Computed values

- orthorhombic ordered CuTe0.5S0.5 [Cmc21]: hybrid DFT (HSE06) (remark: doubtful: it includes the strain energy of another functional's geometry) heat of formation -0.11 eV atom⁻¹
- tetragonal Ta4CrFe3 intermetallic [I4/mmm], 42% unlike-species pairs, I4/mmm ordering: DFT (r2SCAN) (remark: doubtful) heat of formation -0.01 eV atom⁻¹